Crystal, Space group, System, Theory, Result
tetragonal Ag3ScMg2, No. 123, -, r2SCAN+D3(BJ)-ATM, atomic volume 18 A^3/atom
orthorhombic RuTa2Ti, No. 71, -, GGA-PBEsol, isotropic Poisson ratio (VRH) 0.298; vL (polycrystal) 5.133 km s⁻¹; aggregate shear-wave velocity VS 2.751 km s⁻¹; elastic Debye temperature θD 363.0 K
Al5InAs6, P-31m, -, r2SCAN meta-GGA, average DOS within approximately ±0.4 eV of the Fermi level 0.278 states/eV per atom
Ti3C2Ge MAX phase, -, (0001) plane strained biaxially by -0.8%, SevenNet-l3i5 (machine-learned potential), atomic volume 12 A^3/atom
orthorhombic TaHfC2, No. 59, -, DFT-LDA, average DOS within approximately ±0.2 eV of the Fermi level 0.277 states/eV per atom
trigonal ZnBa2F6, No. 164, -0.75% axial strain in the [0001] direction, r2SCAN meta-GGA, lattice parameter a 5.802 Å; cell length c 4.464 Å; density 5.793 g cm⁻³; mean nearest-neighbor separation 2.186 Å; shortest Ba–X distance (X in the first shell) 2.745 Å; longest Ba–X distance (X = first-shell neighbor) 2.905 Å
orthorhombic GaSc2P, No. 63, -, BEEF-vdW, formation enthalpy -1.0 eV/atom
orthorhombic CuCo3Pr2B4, No. 21, -, GGA-PBEsol, lattice parameter a 4.943 Å; b-axis length 9.927 Å; cell length c 4.949 Å; density 7.733 g cm⁻³; mean nearest-neighbor separation 2.151 Å